1. monoclinic ZrO2, space group P21/c, doped with yttrium (18.8% of cation sites) and containing 4.69% compensating oxygen vacancies, fully relaxed Zr26Y6O61 supercell, one special quasi-random structure: r2SCAN meta-GGA mean strain-clamped static permittivity, electronic plus ionic 19.1, one third of the trace of the optical dielectric tensor 4.58, lowest principal low-frequency permittivity at constant strain, electronic plus ionic 16.9, middle principal static relative permittivity at fixed strain 19.7, maximum principal value of the clamped static dielectric tensor (constant strain) 20.8
2. amorphous Al2O3 with 7.2 OH per nm², reaction W(CO)6 → W(CO)5* + CO at a full inhibitor layer of (dimethylamino)trimethylsilane (bound by SiMe3(NMe2) + H* → SiC3H9* + C2H7N; 2.7 per nm²), 1.11 nm² cell, gas at 10 Pa: transition-state theory on HSE06-D3(BJ)//r²SCAN+rVV10 (remark: not checked against measurements; one patch of a glass that a learned potential made; the slab has a lower form; with estimated vibrations) activation energy of the reaction from the adsorbed state, from the local Arrhenius slope at 250 °C 3.14 eV, log10 of the first-order rate constant for reaction of the adsorbed species, in s⁻¹, at 250 °C -18.1, log10 of the reverse rate constant in s⁻¹ at 250 °C 9.6, log10 of the reactive sticking coefficient at 250 °C -28.7
3. adsorbate-free Ta(110), surface Ta atom (bonded to 10 Ta, and to 2 Cl and Al of the adsorbate; 0.2 Å above the adsorbate-free surface's top heavy atom) beside reacted AlCl3 (split into Al (on Ta) and 3 × Cl (on Ta)), surface coverage 0.81 nm⁻²: r²SCAN on r²SCAN+rVV10 geometries (remark: other products may be lower) Bader charge on Ta in the ground state 0.38 e, Bader charge on Ta in the core-hole state, including the charge of the hole -0.34 e
4. gas-phase reaction TeH(NCO) → Te + HNCO: transition-state theory on PBE0-D3(BJ) (remark: not checked against measurements; the products need a change of spin) base-10 logarithm of the high-pressure limiting rate constant (in s⁻¹) at 200 °C -4.9, base-10 logarithm of the high-pressure limiting rate constant (in s⁻¹) at 300 °C -1.7, base-10 logarithm of the high-pressure limiting rate constant (in s⁻¹) at 400 °C 0.6
5. tetragonal TiAl intermetallic (P4/mmm, tetragonal), freestanding (001) thin film (t = 0.61 nm), 3-atomic-layer film, symmetric Al termination, indexed in the four-atom cell setting: r2SCAN meta-GGA (remark: this method missed its lab check on elements' work functions) WF 3.98 eV
6. unimolecular decomposition of SeO2Cl2(g) to SeOCl2(g) and O(g): r²SCAN-D4//ωB97X-D3(BJ) (remark: not checked against measurements) bond dissociation energy at 0 K 2.30 eV
7. reaction MoHCp(CO)3* + O* → MoH(CO)3* + cyclo[CH(O)CHCHCHCH]* on Mo(110): harmonic transition-state theory on optB88-vdW//rev-vdW-DF2 (remark: the same calculation in rev-vdW-DF2 missed its lab check on barriers; only an estimate, as no saddle converged) lg(k_f/s⁻¹) at 200 °C, site-normalised, unit coverages -18.9, lg(k_f/s⁻¹) at 300 °C, site-normalised, unit coverages -13.3, lg(k_f/s⁻¹) at 400 °C, site-normalised, unit coverages -9.4, lg(k_rev/s⁻¹) at 300 °C, site-normalised, unit coverages -0.3
8. Si(nPr)(OMe)3 adsorbed on amorphous SiO2 with 2.1 OSiMe3 and 2.1 OH per nm², coverage 0.69 per nm², intact: ωB97M-V//r²SCAN+rVV10 (remark: not checked against measurements; one small patch, and a learned potential made the glass; the surface is metastable, as it has a lower form) adsorption energy, negative when adsorption is favourable -0.95 eV
9. amorphous WO3 with an OH density of 4.1 nm⁻², as a model of native W oxide, reaction MoOF4 → MoOF3* + F*, cell footprint 1.46 nm², gas pressure set to 10 Pa: transition-state theory on ωB97M-V//r²SCAN+rVV10 (remark: r2SCAN+rVV10 missed its lab check on sticking probabilities; one patch of a glass that a learned potential made; other bonds change too; the product can fall back, so it assumes a further step that takes 1 s; with estimated vibrations) base-10 logarithm of the per-site net rate in s⁻¹ at 150 °C, assuming no competing reactions -3.6, base-10 logarithm of the per-site net rate in s⁻¹ at 250 °C, assuming no competing reactions -5.4, base-10 logarithm of the per-site net rate in s⁻¹ at 350 °C, assuming no competing reactions -6.6, base-10 logarithm of the per-site net rate in s⁻¹ at 450 °C, assuming no competing reactions -7.5
10. the gas-phase reaction Hf(nBu)(NMe2)3 → HfH(NMe2)3 + C4H8, C4H8: 1-butene: PBE0-D3(BJ) (remark: not checked against measurements) enthalpy change of the reaction at 298 K 121.2 kJ mol⁻¹, reaction entropy ΔS_r (298 K, 1 bar) 170 J/(mol K)
11. hydrogen-passivated (2×1) reconstruction of the silicon (001) surface, outside the reaction site, reaction BH2* + H* → BH* + H2(g) (elimination from an adsorbed fragment; the group's H leaves with the other site's H) at the two atoms of one dimer (Si-BH2 and Si-H), surface cell area 2.36 nm²: rev-vdW-DF2//r²SCAN+rVV10 (remark: not checked against measurements; the path's product lies well above the lowest) reaction energy to the separated products 1.99 eV, reaction energy to the adsorbed products, before desorption 1.94 eV, E_des (product) 0.05 eV
12. hcp Ru(0001)/7 B atoms per nm²/hcp Ru(0001) junction, stacking from bottom to top, close-packed rows parallel: r2SCAN meta-GGA (remark: this method missed its lab check; an idealized interface) work of separation at the weakest cut 5.12 J/m2